Calculated properties

## Fe2Co3Pt2Ni in Amm2
EAM (force field) results
remark: doubtful: it relaxed to a cell whose proportions differ from the given one's by over 8%
wavenumber of the lowest-lying optical phonon at the Brillouin zone centre (negative if imaginary): 91.81 cm⁻¹

## CaMgCu2Sb2 in P-3m1
DFT (LDA) results
DOS near EF (about ±0.2 eV): 0.107 states/eV per atom

## chalcopyrite CdSnP2, (001) in-plane biaxial strain of -1.5%
DFT (r2SCAN) results
calculated band gap Eg: 0.88 eV
experimental value: unstrained CdSnP2 (chalcopyrite, I-42d): band gap = 1.17 eV

## Hf2Si3C2Ge3 in R3m
rev-vdW-DF2 results
calculated band gap Eg: 0.00 eV